{"compound": "Fe6ZnInH2", "space_group": "Fm-3m", "system": "transition: Curie", "method": "PBE force theorem, mean field", "mean-field Curie temperature by the force theorem [K]": 1368}
{"compound": "HfFeRu4Ge2", "space_group": "I41/amd, tetragonal", "system": "transition: Curie", "method": "PBE force theorem, mean field", "mean-field Curie temperature by the force theorem [K]": 569}
{"compound": "MnPtBe2", "space_group": "Fm-3m, cubic", "system": "transition: Curie", "method": "PBE force theorem, mean field", "mean-field Curie temperature by the force theorem [K]": 543}